When the band of the antisymmetric N-H stretch of hydrogen-bonded NH2 bonded to Si (one mode per cell) at the reacting site after the step N-H* + Hf(NEtMe)4 → N-Hf(NEtMe)3* + HNEtMe on α-cristobalite SiO2(101) with 4.9 NH2 per nm² (1.6 nm² cell) is calculated with r2SCAN+rVV10 (remark: such values missed their lab check in r2SCAN+rVV10; one of several forms of this termination; the product may have lower forms), the harmonic wavenumber is 3522 cm-1 and the harmonic wavenumber with D in place of H is 2602 cm-1.
We ran r2SCAN+rVV10 on the band of the rock of BH2 bonded to two Ge (one mode per cell) at the reacting site after the step BH3(g) + H* → BH2* + H2(g) (at a surface Ge atom next to Ge) on H-capped (001) face of silicon with 2×1 periodicity (2.4 nm² cell) (remark: the product may have lower forms) and found that its harmonic wavenumber is 602 cm-1 and its harmonic wavenumber with D in place of H is 465 cm-1.
When the band of the rock of CH3 bonded to C (mixed with the rock of CH3 bonded to N; rock of CH2 bonded to C and N; the highest in wavenumber of 4 such; 2 modes per cell) at the reacting site after the step Hf(NEtMe)4 → Hf(NEtMe)3* + NEtMe* on pristine β-Si₃N₄(0001) (1.5 nm² cell) is calculated with r2SCAN+rVV10 (remark: such values missed their lab check in r2SCAN+rVV10; the product may have lower forms), the harmonic wavenumber (intensity-weighted mean) is 1221 cm-1.
When gaseous GaOI⁺ (doublet, cation of: iodooxogallium) is calculated with ωB97X-D3(BJ), the harmonic wavenumber (mode 1 of 4 in ascending order) is 120 cm-1, the harmonic wavenumber (mode 2 of 4 in ascending order) is 125 cm-1, the harmonic wavenumber (mode 3 of 4 in ascending order) is 300 cm-1 and the harmonic wavenumber (mode 4 of 4 in ascending order) is 765 cm-1.
We ran RPBE at r2SCAN's lattice on the Cl_O–N_O pair in corundum (Al₂O₃) (charge 0, C1 symmetry, local vibrational mode: the only one) (remark: its lab check passed, but had no case like this) and found that its harmonic wavenumber is 929 cm-1.
When the W_Hf–Hᵢ pair in baddeleyite-type HfO₂ (charge -1, C1 symmetry, local vibrational mode: the highest of 2, mainly a stretch of W-H) is calculated with HSE06 at r2SCAN's lattice, the harmonic wavenumber is 2212 cm-1.
When the band of the bend of OH bonded to three La (the 2nd highest in wavenumber of 6 such; one mode per cell) on hydroxylated h-La₂O₃(0001) (10.0 OH nm⁻²) (1.2 nm² cell) is calculated with r2SCAN+rVV10 (remark: such values missed their lab check in r2SCAN+rVV10; one of several forms of this termination), the harmonic wavenumber is 899 cm-1 and the harmonic wavenumber with D in place of H is 644 cm-1.
When a Si_Ga center in beta-Ga₂O₃ (C2/m) (charge +1, at a 4-fold site of Ga, Cs symmetry, local vibrational mode: the highest of 4, mainly a stretch of O-Si) is calculated with r²SCAN (remark: its lab check passed, but had no case like this), the harmonic wavenumber is 891 cm-1, the harmonic wavenumber (³⁰Si in place of ²⁸Si at the defect's Si) is 881 cm-1 and the harmonic wavenumber (¹⁸O in place of ¹⁶O at an O 1.65 Å from the defect's Si) is 873 cm-1.
When a Nᵢ center in hexagonal GaN (charge 0, Cs symmetry, local vibrational mode: the 2nd highest of 4, mostly of atoms other than the defect's N) is calculated with RPBE at r2SCAN's lattice, the harmonic wavenumber is 777 cm-1.
We ran HSE06 at r2SCAN's lattice on a Nᵢ center in monoclinic ZrO₂ (P2₁/c) (charge +3, C1 symmetry, local vibrational mode: the highest of 3, mainly a stretch of O-N) (remark: its lab check passed, but had no case like this) and found that its harmonic wavenumber is 1412 cm-1.